## rhombohedral Al3Ga3InAs7 (R3m, No. 160)
DFT-HSE06 results
calculated band gap: 1.19 eV

## orthorhombic TaSe5 (Cmcm, No. 63), +0.5% isotropic strain within the (100) plane
HSEsol results
calculated band gap: 0.00 eV

## tetragonal Pd4Si (P4/nmm, No. 129)
DFT-r2SCAN results
density of states within about 0.2 eV of the Fermi level: 0.360 states/eV per atom

## Ba2VO3H (Immm)
DFT-PBEsol results
energy of formation: -2.21 eV per atom